First-principles data

orthorhombic silica (SiO2) (C222_1, No. 20) (+2% biaxial strain in the (001) plane, other dimensions held) was studied in BKS (force field), where its energy relative to the unstrained cell equals 2.909 meV/atom and its mean in-plane stress, positive in tension equals 1.899 GPa.

Within rigid-ion Morse (force field), orthorhombic barium titanate (+3% biaxial strain in the (001) plane) (remark: doubtful) is found to have an energy relative to the unstrained cell of 23.39 meV/atom and a mean in-plane stress, positive in tension of 9.290 GPa.

Within DFT (PBE), tetragonal Zn2TeSe (P-4m2, No. 115) (-1% biaxial strain in the (100) plane) is found to have an energy relative to the unstrained cell of 1.634 meV/atom and a mean in-plane stress, positive in tension of -0.988 GPa.

Within DFT (PBEsol), monoclinic zinc metavanadate (ZnV2O6) (C2, No. 5) (+2.25% biaxial strain in the (001) plane) is found to have an energy relative to the unstrained cell of 3.457 meV/atom and a mean in-plane stress, positive in tension of 1.834 GPa.

ferroelectric LiNbO3 (R3c) (+2.4% uniaxial strain along [11-20], other dimensions held) was studied in DFT (PBE), where its energy relative to the unstrained cell equals 3.338 meV/atom and its uniaxial stress, positive in tension equals 3.925 GPa.

rhombohedral Ca2Si3C (R32, No. 155) (+1.2% uniaxial strain along [1-100]) was studied in PET-MAD-S 1.6 (machine-learned potential), where its energy relative to the unstrained cell equals 0.726 meV/atom and its uniaxial stress, positive in tension equals 1.054 GPa.

Within DFT (PBEsol), rhombohedral AgLiCl2 (R-3m, No. 166) (-1% uniaxial strain along [0001]) is found to have an energy relative to the unstrained cell of 0.229 meV/atom and a uniaxial stress, positive in tension of -0.317 GPa.

rutile FeF2 (P42/mnm) (+3.38% shear strain between [110] and [001]) was studied in r2SCAN+rVV10 (remark: doubtful: it includes the strain energy of another functional's geometry), where its energy relative to the unstrained cell equals 1.442 meV/atom.

Within SevenNet-0 (machine-learned potential), monoclinic Si6Ge5C (Cm, No. 8) (+1.8% shear strain between [001] and [010]) is found to have an energy relative to the unstrained cell of 0.580 meV/atom and a shear stress of 0.529 GPa.

Within DFT (PBE), monoclinic La4Y2O9 (C2/m, No. 12) (+2% biaxial strain in the (001) plane) is found to have an energy relative to the unstrained cell of 2.822 meV/atom and a mean in-plane stress, positive in tension of 1.424 GPa.

Within CHGNet 0.3.0 (machine-learned potential), rhombohedral In3GaO6 (R3, No. 146) (+1.6% biaxial strain in the (10-10) plane, other dimensions held) is found to have an energy relative to the unstrained cell of 5.877 meV/atom and a mean in-plane stress, positive in tension of 4.573 GPa.

Within PET-MAD-S 1.6 (machine-learned potential), LaPbAlTiO6 (P42/mmc) (-3% biaxial strain in the (001) plane) is found to have an energy relative to the unstrained cell of 25.12 meV/atom and a mean in-plane stress, positive in tension of -12.40 GPa.